Simulation summary

Ta3Nb3W (space group Cm) by PBEsol → average volume per atom 17.3 Å³/atom
Sr3Sc2Cu2O5Se2 (space group I4/mmm, No. 139), neutral Cu vacancy (V_Cu), vs. pure elements, 28 atoms/cell by SevenNet-l3i5 (machine-learned potential) → E_form -0.19 eV
V4Pd4AgAu3 (space group C2, No. 5) by r2SCAN → D(E) averaged from about 0.4 eV below to about 0.4 eV above E_F 0.854 states/eV per atom, spin polarization near the Fermi level 34.17 %, largest local magnetic moment (spin contribution) 1.478 μ_B
Mg3ZrAu2 (space group Pmc21, No. 26) by PET-OMAD-S (machine-learned potential) (remark: doubtful: it relaxed to a cell whose proportions differ from the given one's by over 8%) → bulk modulus K 65 GPa
NaMgSb (space group P4/nmm, No. 129), substitutional Cd impurity at the Na site (Cd_Na), doped with 6.25% cadmium by revPBE0 → largest local magnetic moment (spin contribution) 0.191 μ_B
Cr2Ta2C3 (space group C2/m, No. 12), (001)-oriented surface, 9.7 Å thick by PBEsol → D(E) averaged from about 0.2 eV below to about 0.2 eV above E_F 0.557 states/eV per atom, spin polarization near the Fermi level -16.37 %, largest local magnetic moment (spin contribution) 0.747 μ_B
Zr4GeC2As (space group P-6m2, No. 187) by HSE06 (remark: doubtful: it includes the strain energy of another functional's geometry) → ΔH_f -1.05 eV per atom
In7Sn2 (space group P-31m, No. 162) by PBEsol → lattice parameter a 5.678 Å, lattice parameter c 8.321 Å
Ca3Mg2Al7 (space group C2/m), (100) surface, 4.6 Å film by HSE06 → theoretical bandgap 0.00 eV
PtCo2Cu3 (space group Pm, No. 6) by EAM (force field) → average volume per atom 11.7 Å³/atom
NiAs-type titanium monosulphide, substitutional Br impurity at the S site (Br_S), substituted fraction x = 1/18 by LDA → D(E) averaged from about 0.4 eV below to about 0.4 eV above E_F 0.674 states/eV per atom
LiCu2TaSe4 (space group P-42m), Cl substituting for Se, 1 in 16 by LDA → M_tot per cell 1 μ_B, largest local magnetic moment (spin contribution) 0.470 μ_B
Zn2SiO5 (space group Cm, No. 8) by HSE06 → lattice parameter a 7.700 Å, b-axis length 11.16 Å, lattice parameter c 5.106 Å
TaTiW2Mo2 (space group I4/mmm, No. 139) by MACE-MPA-0 (machine-learned potential) → S-wave velocity of the polycrystalline material 2.666 km/s, Debye temperature (elastic) 351.6 K
Zr3CoAl3Sn2 (space group P-62m, No. 189) by HSE06 → net magnetic moment μ 0.17 μB/atom
ScZrZn2 (space group P4/mmm, No. 123), (110)-oriented surface, 9.2 Å thick by BLYP → surface formation energy 1.22 J/m^2
KLi2Sb, thin film exposing the (010) face, film thickness ~14 Å, plane indexed on the ordered lattice, Ag replacing the outermost Li atoms by PBEsol → mean nearest-neighbor separation 2.859 Å, thickness excluding van der Waals radii 12.69 Å, d_NN between a substituted site and the rest of the film 2.588 Å
Sn2Ge3Se4Te (space group Cm, No. 8), (010)-oriented surface, 4.1 Å thick by HISS+SOC → theoretical minimum direct band gap 1.657 eV
Pt2Ge (space group I4/mmm), Al substituting for Ge, 1 in 8 by r2SCAN → D(E) averaged from about 0.4 eV below to about 0.4 eV above E_F 0.275 states/eV per atom
Sc4HfN5 (space group Immm, No. 71) by r2SCAN+SOC → D(E) averaged from about 0.4 eV below to about 0.4 eV above E_F 0.139 states/eV per atom
ordered In0.6Al0.4As (space group C2/m, No. 12) by LDA (remark: doubtful: it includes the strain energy of another functional's geometry) → ΔH_f -0.15 eV per atom
ordered Ag2S0.5Se0.5 (space group P4mm, No. 99), substitutional Co impurity at the Ag site (Co_Ag), substituted fraction x = 1/16 by OFR2 → M_tot per cell 2 μ_B, largest local magnetic moment (spin contribution) 1.841 μ_B
SrPtAl2 (space group R-3m, No. 166), (11-20)-oriented surface, 8.6 Å thick by HSE06 (remark: doubtful) → D(E) averaged from about 0.2 eV below to about 0.2 eV above E_F 0.482 states/eV per atom
Y6Rh5Cu (space group Cmmm, No. 65), (010)-oriented surface, 7.2 Å thick by r2SCAN+SOC (remark: doubtful: it includes the strain energy of another functional's geometry) → surface formation energy 1.37 J/m^2
Au2AgInSb (space group P3m1, No. 156), (11-20)-oriented surface, 8.6 Å thick by HSE06 (remark: doubtful: it includes the strain energy of another functional's geometry) → surface formation energy 0.41 J/m^2
Be2Zn3Se5 (space group R3m, No. 160), (11-20)-oriented surface, 7.7 Å thick by sX-LDA → theoretical minimum direct band gap 3.128 eV
Y2IrSi2 (space group C2/m, No. 12), (010)-oriented surface, 8.3 Å thick by vdW-DF-cx → D(E) averaged from about 0.2 eV below to about 0.2 eV above E_F 0.660 states/eV per atom
TlMnCl3 (thallium manganese trichloride) (space group Pnma, No. 62) by PBEsol → average volume per atom 24.1 Å³/atom
ScVO4 (space group Cmcm), Ta substituting for V, 1 in 6 by r2SCAN → ΔE_sub -0.95 eV
Ta4NbW (space group P4/mmm, No. 123) by MACE-MPA-0 (machine-learned potential) → lowest optical-branch frequency at the BZ center (negative for an imaginary mode) 55.14 cm-1
FeF2 (iron difluoride) (space group C2/m, No. 12), (110)-oriented surface, 6.5 Å thick by PBEsol+DMFT (remark: not the ground state) → maximum dynamically screened moment of a d shell in the paramagnetic state 3.912 μ_B, maximum instantaneous local moment of a d shell 3.927 μ_B
Na3AlAs2 (space group Ibam, No. 72), substitutional P impurity at the As site (P_As), substituted fraction x = 1/16 by LDA (remark: doubtful: it includes the strain energy of another functional's geometry) → ΔE_sub 0.04 eV